Simulation summary

At the r²SCAN level, the Mg_Hf-Si_Hf associate in o-HfO2 [#29] (charge -3, C1 symmetry, local vibrational mode: the highest of 2, mainly a stretch of O-Si) shows a share of the mode's kinetic energy (on an O 1.67 Å from the defect's Si) of 0.63 and a share of the mode's kinetic energy (on the defect's Si) of 0.19.

According to r²SCAN, the S_N-F_i associate in wurtzite GaN [#186] (charge 0, Cs symmetry, local vibrational mode: the highest of 7, mostly of atoms other than the defect's F) has a share of the mode's kinetic energy (on an N 2.34 Å from the defect's F) of 0.48, a share of the mode's kinetic energy (on an N 2.35 Å from the defect's F) of 0.37 and a share of the mode's kinetic energy (on the defect's F) of 0.04.

At the r²SCAN level, the Ag_Cd-Na_Cd associate in zinc-blende CdTe [#216] (charge 0, Cs symmetry, local vibrational mode: the 4th highest of 4 found about its light atoms, mostly of atoms other than the defect's Na) (remark: may lie within the host's longitudinal optical band) shows a share of the mode's kinetic energy (on a Cd 3.35 Å from the defect's Na, the higher in share of 2 such) of 0.02 and a share of the mode's kinetic energy (on a Cd 3.35 Å from the defect's Na, the lower in share of 2 such) of 0.02.

At the r²SCAN level, the Ag_Zn-Al_Zn associate in B4 ZnO (charge 0, C1 symmetry, local vibrational mode: the 5th highest of 8, mostly of atoms other than the defect's Al, in a phonon gap) shows a share of the mode's kinetic energy (on a nearby Zn) of 0.03.

According to r²SCAN, the Al_Sc-H_i associate in cubic Sc2O3 (charge +1, C1 symmetry, local vibrational mode: the highest of 3, mainly a stretch of O-H) has a share of the mode's kinetic energy (on the defect's H) of 0.94, a share of the mode's kinetic energy (on an O 0.99 Å from the defect's H) of 0.06 and an angle of the motion from a ⟨111⟩ direction (for the defect's H) of 12 degrees.

According to r²SCAN, the C_N-Sc_Al associate in w-AlN (charge +3, C1 symmetry, local vibrational mode: the only one, mainly a stretch of N-C) has a share of the mode's kinetic energy (on the defect's C) of 0.56, a share of the mode's kinetic energy (on an N 1.38 Å from the defect's C) of 0.41 and an angle of the motion from the c axis (for the defect's C) of 32 degrees.

At the r²SCAN level, the S_P-H_i associate in zinc-blende InP (charge 0, C3v symmetry, local vibrational mode: the 3rd highest of 4 found about its light atoms, 2-fold degenerate, in a phonon gap) (remark: the structure may be metastable in r2SCAN) shows a share of the mode's kinetic energy (on the defect's S) of 0.82, a share of the mode's kinetic energy (on an In 2.58 Å from the defect's S, the higher in share of 2 such) of 0.04, a share of the mode's kinetic energy (on an In 2.58 Å from the defect's S, the lower in share of 2 such) of 0.04 and a share of the mode's kinetic energy (on an In 2.59 Å from the defect's S) of 0.03.

According to r²SCAN, the F_S-N_S associate in 2H-MoS2 [#194] (2H polytype, at the measured lattice, charge -1, Cs symmetry, local vibrational mode: the highest of 5) has a share of the mode's kinetic energy (on the defect's N) of 0.92, a share of the mode's kinetic energy (on a Mo 1.99 Å from the defect's N) of 0.03 and an angle of the motion from the c axis (for the defect's N) of 83 degrees.

At the r²SCAN level, the S_Ge-S_Ge associate in diamond-cubic Ge (at the measured lattice, charge +2, D3d symmetry, local vibrational mode: the 2nd highest of 2, 2-fold degenerate) shows a share of the mode's kinetic energy (on the other of the defect's two S) of 0.24, a share of the mode's kinetic energy (on one of the defect's two S) of 0.20, a share of the mode's kinetic energy (on a Ge 2.38 Å from the defect's S, the highest in share of 6 such) of 0.05, a share of the mode's kinetic energy (on a Ge 2.38 Å from the defect's S, the 2nd highest in share of 6 such) of 0.05, a share of the mode's kinetic energy (on a Ge 2.38 Å from the defect's S, the 3rd highest in share of 6 such) of 0.05 and a share of the mode's kinetic energy (on a Ge 2.38 Å from the defect's S, the 4th highest in share of 6 such) of 0.04.

At the r²SCAN level, P on Te's site next to a vacancy of Te in ZnTe [F-43m] (charge +1, Cs symmetry, local vibrational mode: the 2nd highest of 4) shows a share of the mode's kinetic energy (on the defect's P) of 0.81, a share of the mode's kinetic energy (on a Zn 2.32 Å from the defect's P, the higher in share of 2 such) of 0.09, a share of the mode's kinetic energy (on a Zn 2.32 Å from the defect's P, the lower in share of 2 such) of 0.09 and an angle of the motion from a ⟨110⟩ direction (for the defect's P) of 0 degrees.

At the r²SCAN level, the P_Si-Vac_Si associate in O4 Si1 Zr1 [#141] (charge 0, Cs symmetry, local vibrational mode: the 2nd highest of 2) (remark: may lie within the host's longitudinal optical band) shows a share of the mode's kinetic energy (on the defect's P) of 0.27, a share of the mode's kinetic energy (on an O 1.53 Å from the defect's P, the higher in share of 2 such) of 0.14, a share of the mode's kinetic energy (on an O 1.53 Å from the defect's P, the lower in share of 2 such) of 0.14, a share of the mode's kinetic energy (on an O 1.55 Å from the defect's P, the higher in share of 2 such) of 0.07, a share of the mode's kinetic energy (on an O 1.55 Å from the defect's P, the lower in share of 2 such) of 0.05 and an angle of the motion from the c axis (for the defect's P) of 3 degrees.

According to r²SCAN, the Mo_W-P_Se associate in 2H-WSe2 [#194] (2H polytype, at the measured lattice, charge -1, Cs symmetry, local vibrational mode: the 4th highest of 4, mostly of atoms other than the defect's P) (remark: may lie within the host's longitudinal optical band) has a share of the mode's kinetic energy (on a Mo 2.44 Å from the defect's P) of 0.42, a share of the mode's kinetic energy (on a nearby Se, the higher in share of 2 such) of 0.13, a share of the mode's kinetic energy (on the defect's P) of 0.06 and a share of the mode's kinetic energy (on a nearby Se, the lower in share of 2 such) of 0.06.